First-principles data

Formula; Case; Method; Remark; Result
bare buckled-dimer Si(100), p(2×2) cell, following hydrogen adsorption to 6.8 × 10¹⁴ cm⁻²; reaction H(g) → H(surface), cell area 1.18 nm²; rev-vdW-DF2//r2SCAN+rVV10; r2SCAN+rVV10 missed its lab check on metals; coverage-averaged reaction energy, 0 → this coverage -3.38 eV
initially clean rutile TiO₂(110) with 1.7 O atoms per nm² each replaced by 2 Br atoms; reaction O(surface) + 2 HBr(g) → 2 Br(surface) + H2O(g), cell area 1.15 nm²; (RPA+rSE)@PBEsol//r2SCAN+rVV10; "not checked against measurements; a rebuilt layer, which a real surface needn't reach; rSE may overbind here; sensitive to the slab's thickness"; coverage-averaged reaction energy, 0 → this coverage -1.46 eV
Cl-covered cubic TaN(100) at a coverage of 20.8 Cl atoms/nm², starting from the clean surface; reaction Cl(g) → Cl(surface), cell area 0.77 nm²; RPBE//r2SCAN+rVV10; "not checked against measurements; a rebuilt layer, which a real surface needn't reach; r2SCAN+rVV10's magnetism here may be an artefact; the slab may be too thin; the starting surface has a lower form"; coverage-averaged reaction energy, 0 → this coverage -3.01 eV
initially bare amorphous Al₂O₃ surface after substitution of 2 Cl for each of 2.7 O atoms per nm²; reaction O(surface) + 2 HCl(g) → 2 Cl(surface) + H2O(g), cell area 1.11 nm²; (RPA+rSE)@PBEsol//r2SCAN+rVV10; "not checked against measurements; a rebuilt layer, which a real surface needn't reach; one patch of a glass that a learned potential made"; coverage-averaged reaction energy, 0 → this coverage -1.36 eV
initially bare Cu(111), after adsorbing 6.1 I per nm²; reaction 1/2 I2(g) → I(surface), 0.66 nm² cell; rev-vdW-DF2//r2SCAN+rVV10; r2SCAN+rVV10 missed its lab check; "coverage-averaged reaction energy, 0 → this coverage -1.73 eV; mean differential reaction energy over the coverage step from 4.6 per nm² to this coverage -1.74 eV"
clean Al(110) surface after uptake of 17.8 Br atoms/nm²; reaction Br(g) → Br(surface), cell area 0.90 nm²; rev-vdW-DF2//r2SCAN+rVV10; "r2SCAN+rVV10 missed its lab check; a rebuilt layer, which a real surface needn't reach"; coverage-averaged reaction energy, 0 → this coverage -2.91 eV
rearranged form of bare monoclinic HfO2(001), after replacing 2.8 O per nm² by S; reaction O(surface) + 1/2 S2(g) → S(surface) + 1/2 O2(g), cell area 1.05 nm²; r2SCAN+rVV10; not checked against measurements; coverage-averaged reaction energy, 0 → this coverage 1.39 eV
clean Mo(100) surface after uptake of 15.2 F atoms/nm²; reaction F(g) → F(surface), cell area 0.79 nm²; rev-vdW-DF2//r2SCAN+rVV10; "r2SCAN+rVV10 missed its lab check; r2SCAN+rVV10's magnetism here may be an artefact"; coverage-averaged reaction energy, 0 → this coverage -5.14 eV
rearranged form of bare β-Si3N4(0001), after replacing 1.3 N per nm² by 3 F each; reaction N(surface) + 3/2 F2(g) → 3 F(surface) + 1/2 N2(g), 1.50 nm² cell; r2SCAN+rVV10; "not checked against measurements; a rebuilt layer, which a real surface needn't reach; its edge-sharing tetrahedra may be unusually reactive"; coverage-averaged reaction energy, 0 → this coverage -16.35 eV
initially bare Si0.5Ge0.5(100), with buckled dimers (p(2×2)), after adsorbing 4.9 Br per nm²; reaction HBr(g) → Br(surface) + 1/2 H2(g), cell area 1.23 nm²; RPBE//r2SCAN+rVV10; "r2SCAN+rVV10 missed its lab check on metals; one random arrangement of the alloy"; coverage-averaged reaction energy, 0 → this coverage -1.21 eV
clean Ni(111) surface after uptake of 6.4 S atoms/nm²; reaction 1/2 S2(g) → S(surface), cell area 0.62 nm²; rev-vdW-DF2//r2SCAN+rVV10; "r2SCAN+rVV10 missed its lab check; its electronic state is in doubt"; "coverage-averaged reaction energy, 0 → this coverage -2.66 eV; mean differential reaction energy over the coverage step from 4.8 per nm² to this coverage -2.24 eV"
F-adsorbed AlN(101̄0) (θ = 13.0 F/nm², initially adsorbate-free surface); reaction 1/2 F2(g) → F(surface), cell area 0.93 nm²; RPBE//r2SCAN+rVV10; "not checked against measurements; a rebuilt layer, which a real surface needn't reach; not fully relaxed"; "coverage-averaged reaction energy, 0 → this coverage -3.67 eV; mean differential reaction energy over the coverage step from 8.6 per nm² to this coverage -3.16 eV"